The reaction Hf(OiPr)* + 3 F* → Hf vacancy + HfF3(OiPr)(g) at a top Hf atom (originally bonded to 6 F) on (100) surface of HfF4 (simulation cell with a 1.52 nm² cross-section parallel to the surface) was studied in HSE06-D3(BJ)//r2SCAN+rVV10 (remark: not checked against measurements), where its energy cost of releasing the etch product from the surface into the gas phase equals 3.74 eV. The reaction Al(NH2)* + 2 F* → Al vacancy + AlF2(NH2)(g) at a top Al atom (originally bonded to 5 F) on fivefold-coordinated site on the α-AlF3 (01-12) surface (simulation cell with a 1.92 nm² cross-section parallel to the surface) was studied in rev-vdW-DF2//r2SCAN+rVV10 (remark: not checked against measurements), where its energy cost of releasing the etch product from the surface into the gas phase equals 5.17 eV. The reaction Al(CH3)3* → Al vacancy + Al(CH3)3(g) at a top Al atom (originally bonded to 4 F and 2 O) on glassy AlOF (on a reconstructed surface, cell area 1.39 nm²) was studied in r2SCAN+rVV10 (remark: not checked against measurements; a state may be metastable; one site of one small amorphous model), where its energy cost of releasing the etch product from the surface into the gas phase equals 2.30 eV. Within RPBE//r2SCAN+rVV10, the reaction Al(NMe2)3* → Al vacancy + Al(NMe2)3(g) at a top Al atom (originally bonded to 2 O and 2 F) on amorphous Al2O3 with 7.2 F per nm² (1.11 nm² cell) (remark: not checked against measurements; a state may be metastable; one patch of a glass that a learned potential made; the surface is metastable, as it has a lower form) is found to have an energy cost of releasing the etch product from the surface into the gas phase of 0.72 eV.